DFT results

When a surface Ir atom (bonded to H and 9 Ir; 0.1 Å above the adsorbate-free surface's top heavy atom) beside intact adsorbed GaMe3 on bare Ir(111) (coverage 0.98 per nm²) is calculated with r2SCAN on r2SCAN+rVV10 geometries (remark: at best metastable, as a reacted form is lower), the ground-state Bader charge of Ir is 0.00 e and the Ir Bader charge (core-hole state, incl. hole charge) is -0.15 e.